Calculated properties

With PBEsol ΔSCF on r²SCAN+rVV10 geometries, we obtain for a Cl atom (bonded to Mo, and to Si of the surface) of intact adsorbed MoOCl4 on dimerized Si(100) (2×1) with a monolayer of H, one on each dimer atom (surface coverage 0.85 nm⁻²) (remark: not checked against measurements; partly dissociated, with a bond stretched by over 18%; at best metastable, as a reacted form is lower; a bond of the surface opens) a chemical shift ΔEb of the chlorine 2p3/2 binding energy relative to chlorine bonded to molybdenum in MoOCl4 vapour of -1.64 eV. With r²SCAN ΔSCF on r²SCAN+rVV10 geometries, we obtain for a Cl atom (bonded to W, and to Hf of the surface; one of 3 alike) of intact adsorbed WCl6 on hydroxylated monoclinic HfO2 (-111) facet with 2.3 terminal OH and 2.3 μ-OH groups per nm² (surface coverage 0.76 nm⁻²) (remark: not checked against measurements; at best metastable, as a reacted form is lower; a bond of the surface opens) a chemical shift ΔEb of the chlorine 2p3/2 binding energy relative to chlorine bonded to tungsten in WCl6 vapour of -1.77 eV, an initial-state component of the Cl 2p3/2 binding energy shift with respect to Cl bound to W in gaseous WCl6 of -0.76 eV and a final-state contribution to the Cl 2p3/2 core-level shift relative to Cl bonded to W in gas-phase WCl6 of -1.01 eV. With HSE06 ΔSCF on r²SCAN+rVV10 geometries, we obtain for a Cl atom (bonded to Si, and to Zr of the surface; Cl-Si 2.15 Å, Cl-surface Zr 2.81 Å) of intact adsorbed SiHCl3 on pristine (-111) facet of m-ZrO2 (surface coverage 0.75 nm⁻²) (remark: not checked against measurements; at best metastable, as a reacted form is lower) a chemical shift ΔEb of the chlorine 2p3/2 binding energy relative to chlorine bonded to silicon in SiHCl3 vapour of -1.60 eV.